First-principles data

| Crystal | Space group | Theory | Remark | Calculated energy band gap [eV] |
|---|---|---|---|---|
| copper gold tantalum telluride CuAu2TaTe4 | P-42c | DFT-HSE06 | - | 1.64 |
| Ga7AsN8 | Cm | TASK | - | 2.72 |
| NdBN3H3 | P6_3/m | DFT-HSE06 | 4f levels left out | 3.79 |
| Ge2As3P | Pmm2 | DFT-HSE06 | - | 1.58 |
| β-FeB4O7 | - | r2SCAN+U | - | 3.19 |
| Cs2AgIn2GaTe6 | C2/c | DFT-HSE06 | - | 1.97 |
| alpha-Cs2MoO4 | Pnma | r2SCAN+U | - | 5.11 |
| lanthanum palladium oxide LaPd2O3 | Pmmn | DFT-r2SCAN | - | 0.00 |
| Al2Zr3O6(BO3)2 | R-3 | DFT-HSE06 | - | 4.80 |
| cesium beryllium titanium oxide Cs2BeTiO4 | F-43m | DD-RSH-CAM with spin-orbit coupling | - | 7.86 |
| AgPSe | Cmc2_1 | DFT-r2SCAN | - | 0.97 |
| yttrium bismuth oxide YBiO4 | C2/c | DD-r2SCANH with spin-orbit coupling | - | 2.64 |